Calculated properties

Q: What does DFT (r2SCAN) give for NiCoAs (P6̄2m)?
A: The E_form is -0.1 eV per atom.

Task: estimate the DFT (PBEsol) result for GaPd₂Mg (Fm3̄m).
Answer: E_form -0.7 eV per atom

Q: What does DFT (r2SCAN) give for Pb2TcO4 (I4/mmm)?
A: The E_form is -1.3 eV per atom.

Q: What does RPA@r2SCAN give for InPS₂Se₂ (P1) (remark: doubtful: it includes the strain energy of another functional's geometry)?
A: The E_form is -0.4 eV per atom.

Q: What does SOGGA give for V₅C₆ (Cmmm) (remark: doubtful: it includes the strain energy of another functional's geometry)?
A: The E_form is 0.1 eV per atom.

Q: What does SevenNet-0 (machine-learned potential) give for perovskite CaCsH₃ (Pm3̄m)?
A: The E_form is -0.4 eV per atom.

Task: estimate the WC result for V₂Co₂O₇ (C2/c) (remark: doubtful: it includes the strain energy of another functional's geometry).
Answer: E_form -1.8 eV per atom

Q: What does SOGGA give for Ti8Sn (I4/mmm) (remark: doubtful: it includes the strain energy of another functional's geometry)?
A: The E_form is -0.1 eV per atom.